DFT results

Formula & System & Method & Remark & Result \\
\hline
amorphous InGaZnO4 & O atom (neighbours Zn at 1.93 Å (which has 4 O), Zn at 2.04 Å (4 O), Zn at 2.09 Å (5 O), In at 2.13 Å (5 O); 2.58 Å from the defect) at an O vacancy holding one H (charge +1; as H on metal; the missing O was bonded to 2 In, 1 Ga and 1 Zn; nearest metals Ga at 2.0 Å, In at 2.3 Å, Zn at 2.3 Å, In at 2.4 Å and Zn at 3.3 Å) & HSE06 ΔSCF on r2SCAN geometries & not checked against measurements; a learned potential made the glass; without the cell's charged background, about 0.2 eV higher per unit of positive charge & core-level O 1s binding-energy shift (relative to its element's mean in the defect-free film) 0.38 eV \\
(101) surface of α-cristobalite SiO2 with Si-CH3 groups at a coverage of 4.9 nm⁻² & surface C atom (bonded to 3 H and Si; 0.5 Å below the surface's top heavy atom; one of 4 alike) & r2SCAN+rVV10 & - & bond length C-H 1.09 Å; bond length C-Si 1.84 Å \\